Simulation summary

Ga2S3 [I41md]
functional: r2SCAN+rVV10 shifted to the HSE06 gap
long-wavelength refractive index: 2.22
high-frequency dielectric constant ε_∞: 4.92
index of refraction at 589 nm: 2.30
static electronic birefringence: 0.013
birefringence Δn at 589 nm: 0.010
Abbe number: 20
expt.: Ga2S3 (β, monoclinic, Cc): size of the birefringence 0.0239 (single crystal); Ga2S3 (γ, F-43m): electronic permittivity 5.8 (298 K, infrared reflectivity)

MgMn2GaO6 [P1]
functional: r2SCAN+U
2p orbital population per O atom (occupied states): 5.1
normalized first moment of the occupied O 2p projected density of states about E_F: -3.93 eV

tetragonal Ir₃MgSn₄Sr₂ [P4̄m2]
functional: r2SCAN
remark: metallic, and in good metals electrons carry most of the heat
Pugh's ratio B/G: 3.95
longitudinal wave speed c_L: 3.74 km s⁻¹
S-wave velocity V_S: 1.63 km s⁻¹
Debye velocity: 1.84 km s⁻¹
T_D: 192 K
glass limit of κ_lat: 0.48 W/m·K

tetragonal AgBiO₈Se₂ [I4̄]
functional: r2SCAN shifted to the HSE06 gap
direct absorption onset at α = 1 μm⁻¹: 3.88 eV
calculated excess of the optical onset over the energy gap: 0.27 eV
direct absorption onset at α = 10 μm⁻¹: 4.17 eV
α_dir(589 nm): 0.00 per μm
ideal PCE at 0.5 μm absorber thickness (direct transitions only): 0.1 %

monoclinic NiS₄Ti₂ [C2/m]
functional: r2SCAN
average net Bader charge per Ni atom: 0.69 e
average net Bader charge per Ti atom: 1.73 e
average net Bader charge per S atom: -1.04 e

rhombohedral Au₂La₂Zn₁₅ [R3̄m]
functional: r2SCAN
DOS at the Fermi level (SOC included): 0.34 per eV per atom

NiSn4 [P4/mmm]
functional: r2SCAN
worst-axis resistivity scaling figure of merit ρ_0 × λ: 11.1 ×10⁻¹⁶ Ω m²

monoclinic F₄OV₂ [C2/c]
functional: r2SCAN+U
Curie-Weiss temperature θ_CW: 725 K